DFT results

- amorphous In-Ga-Zn-O (In:Ga:Zn = 3:1:2), O atom (neighbours Ga at 1.85 Å (which has 5 O), Zn at 1.97 Å (4 O), Zn at 2.02 Å (4 O), In at 2.25 Å (4 O); 2.87 Å from the defect) at an O vacancy (charge 0; the missing O was bonded to 2 In and 1 Ga; nearest metals In at 1.5 Å, In at 1.6 Å, Ga at 2.9 Å, Ga at 3.1 Å and In at 3.4 Å): HSE06 ΔSCF on r2SCAN geometries (remark: not checked against measurements; a learned potential made the glass; it may ionize in a larger cell; includes a lasting rearrangement of the glass) core-level O 1s binding-energy shift (relative to its element's mean in the defect-free film) -0.17 eV
- metal-insulator-metal stack of amorphous HfO$_{2}$ and amorphous SiO$_{2}$ with TiN(001) electrodes (oxygen excess of 1.7 nm⁻²), O atom (bonded to 3 Hf at 2.07 to 2.19 Å; 4.3 Å into the amorphous HfO2 from the electrode's outer plane) in a stack: PBEsol ΔSCF on r2SCAN geometries (remark: atoms' shifts narrowly missed their lab check; one small model of the interface; the shift's zero is unsure by a few tenths of an eV) core-level O 1s binding-energy shift (relative to the mean line 3 to 5.5 Å from the metal in the amorphous HfO2) 0.06 eV, initial-state part of the O 1s shift (relative to the mean line 3 to 5.5 Å from the metal in the amorphous HfO2) 0.06 eV, final-state (screening) part of the O 1s shift (relative to the mean line 3 to 5.5 Å from the metal in the amorphous HfO2) 0.00 eV
- monoclinic HfO2 [P21/c], F on O's site next to interstitial H, charge 0, on the O site with 3 Hf at 2.04 to 2.14 Å, atom: O with 4 Hf at 2.07 to 2.27 Å, 3.9 Å from the defect: r2SCAN ΔSCF (remark: such values missed their lab check) core-level O 1s binding-energy shift (relative to the same site in the perfect crystal) 0.27 eV, core-level O 1s binding-energy shift (relative to the mean over O's sites in the perfect crystal) 0.51 eV, initial-state part of the O 1s shift (relative to the same site in the perfect crystal) 0.25 eV, final-state (screening) part of the O 1s shift (relative to the same site in the perfect crystal) 0.02 eV
- amorphous In-Ga-Zn-O (In:Ga:Zn = 2:3:1), O atom (neighbours Ga at 1.79 Å (which has 4 O), In at 2.09 Å (6 O); 3.47 Å from the defect) at an O vacancy (charge +2; the missing O was bonded to 1 In, 1 Ga and 1 Zn; nearest metals In at 2.8 Å, Zn at 2.9 Å, Ga at 3.1 Å, In at 3.3 Å and Ga at 3.5 Å): HSE06 ΔSCF on r2SCAN geometries (remark: not checked against measurements; a learned potential made the glass; includes a lasting rearrangement of the glass; without the cell's charged background, about 0.2 eV higher per unit of positive charge) core-level O 1s binding-energy shift (relative to its element's mean in the defect-free film) -0.42 eV
- clean (111) surface of copper, O atom (bonded to C and Si) of intact adsorbed Si(nPr)(OMe)3, adsorption density 0.67 nm⁻²: r2SCAN ΔSCF on r2SCAN+rVV10 geometries (remark: not checked against measurements) core-level O 1s binding-energy shift (relative to O bonded to C and Si in gaseous Si(nPr)(OMe)3, after adding the adsorbate-free surface's work function) 0.04 eV, initial-state part of the O 1s shift (relative to O bonded to C and Si in gaseous Si(nPr)(OMe)3, after adding the adsorbate-free surface's work function) 1.54 eV, final-state (screening) part of the O 1s shift (relative to O bonded to C and Si in gaseous Si(nPr)(OMe)3, after adding the adsorbate-free surface's work function) -1.50 eV
- SiO$_{2}$/Si(001) stack, O atom (bonded to 2 Si at 1.63 to 1.65 Å with an angle of 136°; 2.8 Å from the defect's centre; 1.9 Å into the amorphous SiO2 from the interface) at a Si dangling bond (backed by three O) with added SH (charge 0; 3.3 Å into the amorphous SiO2 from the interface) in a stack: PBEsol ΔSCF on HSE06 geometries (remark: atoms' shifts narrowly missed their lab check; one small model of the interface) core-level O 1s binding-energy shift (relative to the mean line inside the amorphous SiO2 without the defect) -0.48 eV, initial-state part of the O 1s shift (relative to the mean line inside the amorphous SiO2 without the defect) 0.22 eV, final-state (screening) part of the O 1s shift (relative to the mean line inside the amorphous SiO2 without the defect) -0.70 eV
- alpha-Al2O3 [R-3c], C on O's site next to a vacancy of O, charge 0, atom: O with 4 Al at 1.78 to 2.15 Å, 2.6 Å from the defect: PBEsol ΔSCF on r2SCAN geometries (remark: such values missed their lab check) core-level O 1s binding-energy shift (relative to the perfect crystal) -0.94 eV
- amorphous Al$_{2}$O$_{3}$ film on SnO(001), O atom (bonded to 4 Sn at 2.18 to 2.24 Å; 7.6 Å into the SnO from the interface) in a stack: PBEsol ΔSCF on HSE06+D3(BJ) geometries (remark: atoms' shifts narrowly missed their lab check; one small model of the interface) core-level O 1s binding-energy shift (relative to the mean line inside the SnO) 0.00 eV, initial-state part of the O 1s shift (relative to the mean line inside the SnO) 0.00 eV, final-state (screening) part of the O 1s shift (relative to the mean line inside the SnO) 0.00 eV
- amorphous In-Ga oxide (In:Ga = 3:1), O atom (neighbours Ga at 2.00 Å (which has 5 O), In at 2.09 Å (5 O), In at 2.14 Å (6 O), In at 2.18 Å (5 O)), defect-free, quenched sample 1: LAK ΔSCF on r2SCAN geometries (remark: not checked against measurements; a learned potential made the glass) core-level O 1s binding-energy shift (relative to its element's mean in the defect-free film) 0.27 eV
- amorphous In-Ga-Zn-O (In:Ga:Zn = 1:1:2), O atom (neighbours Ga at 1.86 Å (which has 4 O), Zn at 1.97 Å (4 O), In at 2.04 Å (5 O); 3.13 Å from the defect) at an O vacancy (charge 0; the missing O was bonded to 1 In and 2 Ga; nearest metals Ga at 1.5 Å, Ga at 1.6 Å, In at 2.3 Å, Zn at 3.1 Å and Ga at 3.4 Å): LAK ΔSCF on r2SCAN geometries (remark: not checked against measurements; a learned potential made the glass) core-level O 1s binding-energy shift (relative to its element's mean in the defect-free film) 0.09 eV
- GaInO$_{4}$Zn [#10], Se-for-O substitution (Se$_{O}$), Ga and Zn ordered in rows, charge 0, on the O site with 1 Ga at 1.94 Å and 3 In at 2.21 to 2.23 Å, atom: O with 2 Ga at 1.90 to 1.92 Å and 2 Zn at 2.05 Å, 4.2 Å from the defect: PBEsol ΔSCF on r2SCAN geometries (remark: such values missed their lab check) core-level O 1s binding-energy shift (relative to the same site in the perfect crystal) 0.31 eV, core-level O 1s binding-energy shift (relative to the mean over O's sites in the perfect crystal) 0.40 eV
- amorphous ternary oxide containing gallium and zinc in a mole ratio of 2 to 1, O atom (neighbours Ga at 1.86 Å (which has 4 O), Ga at 1.93 Å (5 O), Ga at 1.99 Å (4 O); 2.18 Å from the defect) at an O vacancy holding one H (charge -1; as H on metal; the missing O was bonded to 3 Ga; nearest metals Ga at 1.9 Å, Ga at 1.9 Å, Ga at 2.3 Å, Zn at 3.2 Å and Ga at 3.3 Å): HSE06 ΔSCF on r2SCAN geometries (remark: not checked against measurements; a learned potential made the glass; metals trap two of the electrons, and in HSE06 such forms are almost never as stable as charge +1; without the cell's charged background, about 0.2 eV higher per unit of positive charge) core-level O 1s binding-energy shift (relative to its element's mean in the defect-free film) 0.64 eV
- beta-Ga$_{2}$O$_{3}$, Ga vacancy (V$_{Ga}$), charge -3, on the Ga site with 4 O at 1.84 to 1.87 Å, atom: O with 3 Ga at 1.89 to 1.94 Å, 2.0 Å from the defect: HSE06 ΔSCF on r2SCAN geometries (remark: such values missed their lab check) core-level O 1s binding-energy shift (relative to the same site in the perfect crystal) -2.18 eV, core-level O 1s binding-energy shift (relative to the mean over O's sites in the perfect crystal) -2.08 eV
- amorphous In-Ga-Zn-O (In:Ga:Zn = 2:1:3), random atom, without defects: LAK ΔSCF on r2SCAN geometries (remark: not checked against measurements; a learned potential made the glass) core-level O 1s binding-energy shift (relative to its element's mean in the defect-free film, mean over the 4 sites where it's bonded to 3 In and 1 Zn) -0.06 eV, core-level O 1s binding-energy shift (relative to its element's mean in the defect-free film, mean over the 3 sites where it's bonded to 1 In, 1 Ga and 2 Zn) 0.09 eV, core-level Zn 2p binding-energy shift (relative to its element's mean in the defect-free film, mean over 4 sites) 0.25 eV, core-level Zn 2p binding-energy shift (relative to its element's mean in the defect-free film, lowest of 4 sites) -0.04 eV, core-level Zn 2p binding-energy shift (relative to its element's mean in the defect-free film, highest of 4 sites) 0.90 eV, scatter (1σ) of the core-level Zn 2p binding-energy shift (over 4 sites) 0.44 eV
- cubic O$_{3}$Sc$_{2}$ [#206], H interstitial (H$_{i}$), charge -1, atom: O with 4 Sc at 2.03 to 2.14 Å, 2.3 Å from the defect: r2SCAN ΔSCF (remark: such values missed their lab check) core-level O 1s binding-energy shift (relative to the perfect crystal) -0.36 eV, initial-state part of the O 1s shift (relative to the perfect crystal) -0.34 eV, final-state (screening) part of the O 1s shift (relative to the perfect crystal) -0.02 eV
- hexagonal La$_{2}$O$_{3}$, Ge-for-La substitution (Ge$_{La}$), charge +1, atom: O with 1 Ge at 1.78 Å and 3 La at 2.59 to 2.80 Å, 1.8 Å from the defect: r2SCAN ΔSCF (remark: such values missed their lab check) core-level O 1s binding-energy shift (relative to the same site in the perfect crystal) 1.30 eV, core-level O 1s binding-energy shift (relative to the mean over O's sites in the perfect crystal) 1.43 eV, initial-state part of the O 1s shift (relative to the same site in the perfect crystal) 1.06 eV, final-state (screening) part of the O 1s shift (relative to the same site in the perfect crystal) 0.24 eV